Task: estimate the r2SCAN+rVV10 result for CsLiPdBr6 [F-43m].
Answer: volume 32 Å3/atom

Q: What does r²SCAN give for LiBaCoH6 [Cm]?
A: The total (electronic + ionic) dielectric constant is 9.

Task: estimate the r²SCAN result for B2 LiMg [Pm-3m].
Answer: ΔH$_{f}$ -0.1 eV atom⁻¹

Q: What does r2SCAN+rVV10 give for HgTiO$_{2}$ [Pmmn]?
A: The net spin moment is 0.0 μB per atom.

Q: What does r²SCAN give for barium hydride iodide (BaHI) [P4/nmm] (remark: without LO-TO splitting)?
A: The highest-frequency Γ mode without LO–TO splitting is 811 cm-1.

Task: estimate the r2SCAN+rVV10 result for Li$_{2}$PdCl$_{5}$ [C2/m].
Answer: volume 20 Å3/atom

Task: estimate the HSE06 with spin-orbit coupling result for AgHg$_{2}$Te$_{2}$I [Cm].
Answer: overall single-axis fraction of the VBM spin texture (HSE06) 74 %, spin splitting at the bottom of the conduction band with the HSE06 hybrid functional 16 meV, linear spin-splitting coefficient at the conduction band minimum (HSE06) 1.29 eV Å, relative weight of the Rashba component in the HSE06 conduction-band-edge spin texture 96 %, proportion of conduction band edge spin polarization along one axis, HSE06 hybrid functional 56 % and overall single-axis fraction of the CBM spin texture (HSE06) 56 %

Task: estimate the r²SCAN result for Sr$_{2}$CuScO$_{4}$ [P4/mmm].
Answer: volume 16 Å3/atom